Simulation summary

non-crystalline Si3N4 with 4.3 surface NH2 and 4.3 surface NH per square nanometer, reaction Ru(tmm)(CO)3 → Ru(tmm)(CO)2* + CO (Ru(tmm)(CO)3 = tricarbonyl(trimethylenemethane)ruthenium) at a full inhibitor layer of butylamine (bound by BuNH2 → C4H11N*; 1.7 per nm²), less one molecule per cell,, lateral cell area: 1.16 nm² by r2SCAN+rVV10 (remark: not checked against measurements; its edge-sharing tetrahedra may be unusually reactive; one patch of a glass that a learned potential made; other bonds change too; the slab has a lower form) -> reaction energy before product desorption, relative to the separated reactants 0.07 eV, reaction energy to the fully separated products, referenced to the separated reactants 0.34 eV
bare TiN(100), bis(ethylbenzene)molybdenum adsorbed on a full inhibitor layer of aniline (bound by aniline → C6H6N* + ½ H2; 4.5 per nm²), 1.78 nm² cell, gas at 10 Pa by transition-state theory on optB88-vdW//r2SCAN+rVV10 (remark: not checked against measurements; a structure isn't fully relaxed; with estimated vibrations) -> log10 of the equilibrium fractional coverage by the intact molecule at 250 °C, ignoring reactions -6.6
[SiO2(OH)2]²⁻(aq) + C2H4O2(aq) ⇌ [SiO2(C2H3O2)(OH)]²⁻(aq) + H2O, ligand, in any protonation state: acetate by LC-ωPBE-D3(BJ)/SMD//B3LYP-D4 with no outer waters (remark: not checked against measurements, and ωB97M-V/SMD's mean absolute error on binding constants is 8.1 log units) -> log_10 K (25 °C) 0.2
gaseous RuHF3, name: trifluorohydridoruthenium by binary-encounter-Bethe (BEB) theory on Hartree-Fock orbitals with an ωB97M-V threshold (remark: not checked against measurements; Hartree-Fock's electronic state may differ from DFT's; a ground state's spin is unsure) -> σ_ion (total, electron impact, 100 eV) 7.63 Å², σ_ion (total, electron impact, 200 eV) 6.98 Å², σ_ion (total, electron impact, 500 eV) 4.61 Å², σ_ion (total, electron impact, 1000 eV) 2.94 Å²
alpha-Al2O3, Os_Al center, total spin moment of 1 μB in the -2 charge state and 0 μB in the -3 charge state by DD-r2SCAN (remark: one charge is never the lowest (negative U); a lower electronic state was found; one vibration describes it poorly; such values missed their lab check) -> S_HR in charge state -2, from the geometry of charge state -3 71, effective phonon energy ħΩ in charge state -2, along the -2/-3 configuration coordinate 40 meV, S_HR in charge state -3, from the geometry of charge state -2 58, effective phonon energy ħΩ in charge state -3, along the -2/-3 configuration coordinate 49 meV
gas-phase formation of RhI(CO)2 and HCl from RhCl(CO)2 and HI by protonolysis by collision theory for hard spheres 5 Å across (remark: not checked against measurements; no saddle was found, and the real rate may be far lower) -> log10 k_∞ at 100 °C (upper limit, k_∞ in cm³ molecule⁻¹ s⁻¹) -9.6, log10 k_∞ at 200 °C (upper limit, k_∞ in cm³ molecule⁻¹ s⁻¹) -9.5, log10 k_∞ at 300 °C (upper limit, k_∞ in cm³ molecule⁻¹ s⁻¹) -9.5, log10 k_∞ at 400 °C (upper limit, k_∞ in cm³ molecule⁻¹ s⁻¹) -9.5
gaseous NbF5(AsH3), name: (arsine)pentafluoroniobium by ωB97X-D3(BJ) -> zero-point energy 0.991 eV
reaction [Fe(H2O)6]²⁺ + C3H4N2 ⇌ [Fe(C3H4N2)(H2O)5]²⁺ + H2O in aqueous solution, ligand, in any protonation state: pyrazole by r2SCAN-D4/SMD//B3LYP-D4 with no outer waters (remark: the same calculation in ωB97M-V/SMD missed its lab check; the method's mean absolute error on like measurements is 8.8 log units) -> common logarithm of the equilibrium binding constant at 25 °C 1.7
gas-phase dissociative ionization e⁻ + InCl3(OMe2) → InCl2(OMe2) + Cl⁺ + 2 e⁻ by r2SCAN-D4//ωB97X-D3(BJ) (remark: not checked against measurements) -> 0 K thermochemical limit for the reaction 16.92 eV
H:Si0.5Ge0.5(100)-(2×1) with both atoms of every dimer singly H-terminated, Ru atom (in O3Ru; bonded to 3 O, and to Ge of the surface) of reacted RuO4 (split into O3Ru (on Ge and Si) and O (on Si)), surface coverage 0.82 nm⁻² by r2SCAN ΔSCF on r2SCAN+rVV10 geometries (remark: not checked against measurements; one random arrangement of the alloy; other products may be lower; less sure, as electrons probably drifted into a level that the hole pulls down; less sure for a transition metal in a compound) -> Ru 3d5/2 core-level shift with respect to Ru bound to 4 O atoms in gaseous RuO4 -7.95 eV, final-state contribution to the Ru 3d5/2 core-level shift relative to Ru bonded to 4 O in gas-phase RuO4 -3.69 eV
twin boundary on the (10-11) plane of WC-structure WC by DFT-PBEsol (remark: not checked against measurements) -> grain boundary energy per unit area 2.173 J/m2
cubic zinc-blende GaN with 4.17% of the cations substituted by Zn and 4.17% by Ti, unstressed, disorder represented by a single Ga44Zn2Ti2N48 quasirandom cell by r2SCAN+rVV10 (remark: not checked against measurements) -> energy referenced to the wurtzite polymorph 21.9 meV per formula unit
methylated a-SiO2 (SiOCH model) with 2.8 Si-CH3 and 1.4 OH per nm², reaction O-H* + Ru(PhEt)(Et-chd) → O-Ru(PhEt)(Et-chd·H)* (Ru(PhEt)(Et-chd) = (1-ethyl-1,4-cyclohexadiene)(ethylbenzene)ruthenium) at a full inhibitor layer of butylphosphonic acid (bound by BuPO3H2 + OH* → PC4H10O3* + H2O; 0.7 per nm²), 1.45 nm² slab cell, gas phase at 10 Pa by transition-state theory on rev-vdW-DF2//r2SCAN+rVV10 (remark: not checked against measurements; one patch of a glass that a learned potential made; the product can fall back, so it assumes a further step that takes 1 s; the slab may have a lower form; with estimated vibrations) -> log10(net TOF / s⁻¹) at 150 °C, without competing reactions -19.5, log10(net TOF / s⁻¹) at 250 °C, without competing reactions -18.9, log10(net TOF / s⁻¹) at 350 °C, without competing reactions -18.4
Ru in P63/mmc, free-standing 3.05 nm thick (10-10) film, 26 atomic layers, both faces Ru-terminated and cut 0.78 Å above the next layer by RPBE on rescaled r2SCAN geometries (remark: not checked against measurements) -> excess energy with respect to bulk at 0 K 0.155 eV atom⁻¹, effective surface energy γ_eff at 0 K (excess energy per nominal area) 2.74 J/m2
gas-phase dissociative ionization e⁻ + Al(nBu)Cl2 → Al(nBu)Cl + Cl⁺ + 2 e⁻ by B2GP-PLYP-D3(BJ)//ωB97X-D3(BJ) (remark: not checked against measurements) -> 0 K thermochemical limit for the reaction 17.95 eV
Ti(OiPr)4 adsorbed on bare anatase TiO2(101), coverage 0.52 per nm², reacted: split into TiC9H21O3 (on O and Ti) and C3H7O (on Ti), 1 Ti-O bond opened by r2SCAN+rVV10 (remark: not checked against measurements; other products may be lower) -> reactive adsorption energy E_ads vs. gas-phase adsorbate (more negative = stronger binding) -3.11 eV